At the r2SCAN meta-GGA level, a V_Nb^{0} center (site 1 of 4) in TaNb4CN4 in I4mm (simulation box of 50 atoms) shows an average outward displacement of the defect's nearest neighbors of -0.002 Å and a maximum host-atom displacement of 0.167 Å.
At the rVV10 level, a Ba_Sr center (site 2 of 2) in Sr3Bi2S4Te2 in R-3m (1 in every 9 substituted) (remark: doubtful: it relaxed to a cell whose proportions differ from the given one's by over 8%) shows a calculated maximum bandgap in the neighbourhood of the Fermi energy of 0.907 eV and a calculated gap between the highest occupied and lowest unoccupied levels of 0.907 eV.
At the r2SCAN meta-GGA level, a Sn_V center in CsVCl6 in F-43m (1 in every 4 substituted) shows a length of lattice vector a of 10.20 Å, an average distance from the impurity site to the 6 nearest atoms of 2.449 Å and a per-atom volume change ΔV/V0 of 0.477 %.
At the HSE06 hybrid DFT level, a ScGe2(001) slab in Cmcm (5.7 Å thick film) (remark: doubtful: it includes the strain energy of another functional's geometry) shows a surface energy per unit area of 1.3 J m-2.
At the TM level, a V_C^{0} center in MgY2ScC in P4/mmm (30-atom cell, μi = μi(pure element)) (remark: doubtful: it includes the strain energy of another functional's geometry) shows an E_f of 1.0 eV.
According to HSE06 hybrid DFT, AlNbC2 in R-3m (remark: doubtful: it includes the strain energy of another functional's geometry) has an E_f of -0.1 eV per atom.
At the r2SCAN meta-GGA level, a V_La^{0} center (13-fold site) in La4Ni3Sb8 in P-4m2 (simulation box of 30 atoms) shows an average outward displacement of the defect's nearest neighbors of 0.008 Å and a maximum host-atom displacement of 0.363 Å.
In the lab, MoRh (phase not stated) shows a band gap of 0 eV (a metal, no gap). According to r2SCAN meta-GGA, B19 MoRh has a calculated electronic band gap of 0.0 eV.
According to optB88-vdW, a hcp Ba(10-10) slab in P6_3/mmc (15.0 Å thick film) (remark: doubtful: it includes the strain energy of another functional's geometry) has a surface energy per unit area of 0.4 J m-2.
According to PET-OMAD-S (machine-learned potential), Ta4CS5 in C2/m has a K0 of 99 GPa.
At the r2SCAN meta-GGA level, a SrAgCrTe3(010) slab in P2_1/m (4.2 Å thick film) shows a highest spin moment of any atom of 3.419 μB.
At the PET-OMat-S (machine-learned potential) level, a W_Mo center in MoCu in P4/mmm (1 in every 16 substituted) shows a substitution energy of 0.3 eV.
According to r2SCAN+rVV10+SOC, MgV4AlC2 in P-6m2 has a N(E) within ~0.4 eV of EF of 0.614 states/eV per atom.
According to DFT (PBEsol), Cd2TeSe in P-4m2 has an effective mass of electrons of 0.05 m₀.
According to HSE06 hybrid DFT, TaTi4C5 in I4/m has a N(E) within ~0.2 eV of EF of 0.154 states/eV per atom.
According to SevenNet-l3i5 (machine-learned potential), Ba3FeTaNbO9 in P3m1 has a vt (polycrystal) of 2.375 km/s and a ΘD (elastic) of 327.6 K.
According to DSH, a neutral Ga-on-P antisite in Ga3AlPAs3 in Pmm2 (32-atom cell) has a calculated maximum bandgap in the neighbourhood of the Fermi energy of 0.809 eV and a calculated gap between the highest occupied and lowest unoccupied levels of 0.000 eV.
At the r2SCAN meta-GGA level, an alpha-CuAlBr4(101) slab (5.0 Å thick film) shows an electron affinity of 2.8 eV.
At the r2SCAN meta-GGA level, a Ge_Bi center in Cs2Sr2AsBi in P4mm (1 in every 4 substituted) shows a length of lattice vector a of 5.588 Å, a c lattice constant of 8.705 Å, an average distance from the impurity site to the 5 nearest atoms of 3.317 Å and a per-atom volume change ΔV/V0 of -1.386 %.
In the lab, undoped MgSe (zincblende, F-43m) shows a band gap of 4.0 eV. According to r2SCAN meta-GGA, a Bi_Mg center in wurtzite MgSe (1 in every 24 substituted) has a calculated maximum bandgap in the neighbourhood of the Fermi energy of 1.523 eV and a calculated gap between the highest occupied and lowest unoccupied levels of 0.950 eV.
At the r2SCAN meta-GGA level, a Ti_Hf center in HfPd3 in Pm-3m (1 in every 8 substituted) (remark: doubtful: the run may have ended in a false, metastable or unconverged electronic or spin state) shows a near-EF spin polarization of 48.78 %, a net magnetic moment of the simulation cell (spin only) of 0.786 μB and a highest spin moment of any atom of 0.741 μB.
According to SOGGA, a free-standing 2D crystal of CoS2O6F2 in P-3 (1 ML) (remark: doubtful: it includes the strain energy of another functional's geometry) has an E_f of -1.4 eV per atom.
At the HSE06 hybrid DFT level, the (110) surface of CsClF in I4/mmm (12.0 Å film) shows a surface energy per unit area of 0.1 J m-2.
According to PET-OMAD-S (machine-learned potential), a v_V^{0} center in Zr2V3Al in R-3m (24-atom cell, μi = μi(pure element)) has an E_f of 1.6 eV.